compound & system & method & remark & C_Q(¹⁷O) [MHz] & η (EFG) \\
\hline
InGaZnO$_{4}$ (amorphous) & O atom (bonded to 2 In and 2 Zn; 3.22 Å from the defect) at an O vacancy holding one H (charge -1; as H on metal; the missing O was bonded to 3 In and 1 Ga; nearest metals In at 1.6 Å, In at 1.8 Å, In at 2.2 Å, Zn at 3.5 Å and Ga at 3.6 Å) & r2SCAN & such values missed their lab check; a learned potential made the glass; metals trap two of the electrons, and in HSE06 such forms are almost never as stable as charge +1 & -2.38 & 0.66 \\